compound  symmetry  system  theory  remark  result
the gas-phase ion-pair formation e⁻ + AlF3(thf) → AlF2(thf)⁺ + F⁻ + e⁻  -  thf: tetrahydrofuran  CCSD(T)//ωB97X-D3(BJ)  not checked against measurements  thermochemical onset at 0 K 9.60 eV
gas-phase dissociative ionization e⁻ + SnCl3(OEt) → SnCl2(OEt) + Cl⁺ + 2 e⁻  -  -  CCSD(T)//ωB97X-D3(BJ)  not checked against measurements  thermochemical onset at 0 K 16.54 eV
adsorbed CH3 on CoAl(110) (mixed Al/Co termination, CO precoverage 6.6 nm⁻²)  -  A = 0.91 nm²  RPBE//rev-vdW-DF2  the same calculation in rev-vdW-DF2 missed its lab check on clean surfaces  ΔE_ads (negative for stable adsorption) -1.14 eV; change in E_ads with respect to the pristine surface (positive = less strongly bound) 0.56 eV
amorphous In-Ga-Zn-O (In:Ga:Zn = 4:1:1)  -  In atom (bonded to 5 O and 1 H; to 6 O without the defect; 2.08 Å from the defect) at an O vacancy holding one H (charge +1; as H on metal; the missing O was bonded to 2 In, 1 Ga and 1 Zn; nearest metals Ga at 1.6 Å, Zn at 2.1 Å, In at 2.4 Å, In at 2.5 Å and Ga at 3.2 Å)  LAK on r2SCAN geometries  such values missed their lab check, which had only other elements; a learned potential made the glass  C_Q(¹¹⁵In) -157 MHz
hexagonal La2O3  P-3m1  Fe on La's site, net spin 5 μB at charge 0 and 4 μB at charge -1  HISS  such values missed their lab check  E_rel (q = 0, from the q = -1 geometry) 1.98 eV; E_rel (q = -1, from the q = 0 geometry) 1.37 eV
N_O in amorphous In-Ga oxide (In:Ga = 1:5)  -  Fermi level at the conduction-band minimum, relative to ½N2 and ½O2  r²SCAN  a learned potential made the glass; not checked against measurements, and a related check on crystals missed  std. dev. of formation energy over sites, q = +1 0.54 eV; std. dev. of formation energy over sites, q = -1 0.39 eV
Sn-doped Al(111) with 0.25 ML Sn substituted in the surface layer  -  -  RPBE  the added element's arrangement is assumed  work function φ 4.01 eV
amorphous HfO2 with 6.7 OH/nm²  -  band of the Hf-Cl stretch of Cl bonded to Hf (the lower in wavenumber of 2 such; one mode per cell) at the reacting site after the step O-HfCl3* + H2O → O-HfCl2(OH)* + HCl (earlier: HfCl4 binds at O-H and loses Cl as HCl), simulation cell of 1.2 nm²  rev-vdW-DF2  not checked against measurements; one small patch, and a learned potential made the glass; the product may have lower forms; less sure, as it couples to atoms that were held  IR intensity per cell with the field normal to the surface 4.6 km/mol
single titanium adatom at an A-type step, with its square microfacet, on Ir(111)  -  -  r2SCAN+rVV10  -  relative energy of the lower-edge step site (terrace = 0) -1.240 eV
BN  F-43m  V on B's site at the perfect screw dislocation, Burgers vector 1/2⟨110⟩, line along ⟨110⟩, lowest core structure found, one defect per 10.2 Å of line  r²SCAN  -  nearest-neighbor distance of V in bulk, q = 0 1.82 Å; Löwdin charge of V in the bulk, charge state 0 1.09 e; Hirshfeld magnetic moment of V in the bulk in charge state 0 1.65 μB; relaxation volume in the bulk, charge state 0 11.0 Å³
N vacancy with added OH near the interface of Si3N4 on the polar faces of GaN  -  a-Si3N4/GaN(0001) Ga-face, interface 1, 1.2 Å into the a-Si3N4  HSE06  one site in one model; the passivant doesn't stay bonded at the defect  net spin polarization N↑ − N↓ in charge state +2 0.00 μB
substitutional nitrogen (N_O) with additional fluorine near the a-Al2O3/a-InGaZnO4 heterointerface  -  distance from interface 1 into the amorphous InGaZnO4: 6.5 Å  HISS  one site in one model; includes a wider rearrangement of the stack; a lower state of another sort isn't counted; an unsure charge correction; its depth differs with its charge; not checked against measurements  F binding energy at fixed charge state q = +5 (free-atom reference, positive = bound) 3.08 eV; energy released on binding a free F atom, with the Fermi level at mid-gap of amorphous InGaZnO4 3.95 eV
SiHOCH(CH3)2* → SiOCH(CH3)2* + H* on Si/Ti-terminated Ti5Si3(0001)  -  -  rev-vdW-DF2  this method missed its lab check; the program warned about an electronic state; the barrier may be too low, as DFT didn't follow the whole path  E_a from the adsorbed reactant 0.69 eV
V- and N-doped o-HfO2 (Pca2₁), V on 12.5% of cation sites and N on 6.25% of anion sites  -  at zero stress, single quasirandom Hf28V4O60N4 supercell without domain walls, tensor axes: 1 long axis, 3 along P (P = 0 in fluorite)  r2SCAN+rVV10  not checked against measurements  piezoelectric stress constant e33 -1.99 C/m²; piezoelectric stress constant e31 -2.97 C/m²; piezoelectric stress constant e32 -1.62 C/m²; piezoelectric stress constant e15 -0.51 C/m²; piezoelectric stress constant e24 0.51 C/m²
COH* → CO* + H* on Al/Cu-terminated η2-CuAl(001) (axes b < c < a)  -  -  optB88-vdW//rev-vdW-DF2  not checked against measurements  reaction energy E_rxn, non-interacting separate adsorbates -0.85 eV
F-43m phase of InP with Al-for-In substitution at 6.25% of the In positions (doping level 1.2×10²¹ cm⁻³)  -  non-SOC calculation, ordered array of charge-neutral dopants, undoped r2SCAN+rVV10 cell parameters  TASK on r2SCAN geometries  not checked against measurements  doped-to-undoped conduction band velocity ratio at the filling level for one electron per dopant, corrected for supercell band folding 0.97; spectral weight of the unfolded conduction band at the level corresponding to one electron per dopant 95 %; fraction of conduction-band weight on aluminum at the level one electron per dopant would fill to 1.3 %; projected weight of the undoped conduction band on the atom to be replaced, at the level one electron per dopant would reach 3.3 %
amorphous Ga-Zn oxide (Ga:Zn = 1:1)  -  13 O atoms (those within 4 Å of the defect) at an O vacancy (charge 0; the missing O was bonded to 1 Ga and 2 Zn; nearest metals Ga at 1.4 Å, Zn at 1.5 Å, Zn at 1.8 Å, Ga at 3.3 Å and Ga at 3.4 Å)  r²SCAN  not checked against measurements; a learned potential made the glass  mean O 1s binding energy shift in the initial-state approximation, relative to the same atoms without the defect -0.05 eV
(110)-oriented NiF2 surface  -  reaction Ni(PMe3)* + 2 F* → Ni vacancy + NiF2(PMe3)(g) at a top Ni atom (originally bonded to 5 F), cell area 1.20 nm²  rev-vdW-DF2//r2SCAN+rVV10  not checked against measurements; a structure isn't fully relaxed; another spin state is close in energy  energy to desorb the etch product 4.44 eV
clean CoSi2(111) with the surface stacking sequence Si/Co/Si  -  surface Si atom (bonded to 3 Co and Si, and to Cl and Mo of the adsorbate; 0.1 Å above the adsorbate-free surface's top heavy atom) beside reacted MoOCl4 (split into Cl2MoO (on Co and Si), Cl (on Si) and Cl (on Co and Si)), coverage 0.91 × 10¹⁴ cm⁻²  r2SCAN on r2SCAN+rVV10 geometries  other products may be lower  Si Bader charge (ground state) 0.83 e; Si Bader charge (core-hole state, incl. hole charge) -0.04 e
MgO  -  Tc substituting for Mg, N↑ − N↓ equivalent to 3 μB at q = +2 and 2 μB at q = +1  r²SCAN  such energies were too low in their lab check  vertical emission energy for radiative electron capture at charge state +2 2.22 eV; vertical photoionization energy for electron emission from charge state +1 4.48 eV; classical (Franck-Condon) emission energy for radiative hole capture at charge +1 1.21 eV; E_opt (vertical), hole photoionization to the valence band from charge +2 3.47 eV
rutile GeO2 (P42/mnm) with Zr on 4.17% of the Ge sites (1.5×10²¹ cm⁻³)  -  periodic array of neutral dopants, at the undoped r2SCAN lattice, no spin-orbit coupling  HSE06 on r2SCAN geometries  not checked against measurements  host-band free-carrier density normalised to the dopant density 0.00; calculated undoped host band gap 3.720 eV; calculated energy gap between the highest occupied and lowest unoccupied bands of the doped cell on the k-point mesh 3.956 eV
α-cristobalite SiO2(101) with a single-silanol density of 4.9 nm⁻²  -  band of the bend of OH bonded to Si (the higher in wavenumber of 2 such; one mode per cell) at the reacting site after the step O-H* + SiMe3(OMe) → O-SiMe2(OMe)* + CH4, simulation cell of 1.6 nm²  GGA-PBEsol  not checked against measurements; the product may have lower forms; rough, from few k-points  in-plane IR intensity per cell (x + y) 110 km/mol
amorphous In-Ga-Zn-O (In:Ga:Zn = 1:2:1)  -  O atom (bonded to 2 In, 1 Ga and 1 Zn at 1.94 to 2.22 Å), quenched structure 8, no defects  LAK on r2SCAN geometries  such values missed their lab check; a learned potential made the glass  ¹⁷O C_Q -2.01 MHz
hydroxylated β-Ga2O3(010), with 5.8 terminal OH and 5.8 bridging OH per nm²  -  F atom (in F6Mo; bonded to Mo; one of 4 alike) of reacted MoF6 (split into F5MoO (with O from the slab, on Ga) and F (on Ga)), coverage 0.73 per nm²  r2SCAN on r2SCAN+rVV10 geometries  other products may be lower  F Bader charge (ground state) -0.57 e; F Bader charge (core-hole state, incl. hole charge) 0.06 e; Bader electron gain ΔN of the adsorbate in response to core ionization (overestimates the transferred charge) 0.23; difference between the highest and lowest initial-state F 1s shifts of like atoms 0.28 eV